Computed values

Mg2Pb (No. 136), (210) facet by DFT (r2SCAN) => surface energy 0.24 J/m²
Th2Sn5N2 (No. 139), (001) facet, another cut by r2SCAN+rVV10 => surface energy 0.31 J/m²
La2MgO4 (P42/ncm), (001) surface by DFT (r2SCAN) => surface energy 1.15 J/m²
cubic ReO3, (100) facet by DFT (r2SCAN) => surface energy 0.94 J/m²